First-principles data

Calculations on Ge1 Pt2 Si1 Ti2 (R3m, no. 160) with SevenNet-0 (machine-learned potential) (remark: without LO-TO splitting) yield a maximum zone-center phonon frequency (no LO-TO splitting) of 261 cm^-1. With PET-OMAD-S+D3(BJ) (machine-learned potential), we obtain for Al1 In1 Na2 Se4 (I4̄, no. 82) (lattice fixed to that of Ag₂InAlSe₄) (remark: without LO-TO splitting) a maximum zone-center phonon frequency (no LO-TO splitting) of 391 cm^-1. Calculations on Al7 N2 P5 (R3m, no. 160) with DFT (PBEsol) (remark: without LO-TO splitting) yield a maximum zone-center phonon frequency (no LO-TO splitting) of 715 cm^-1. With r2SCAN meta-GGA, we obtain for BaSrPb4Te6 (C2/m) (-1.2% uniaxial strain along [010]) (remark: without LO-TO splitting) a maximum zone-center phonon frequency (no LO-TO splitting) of 142 cm^-1.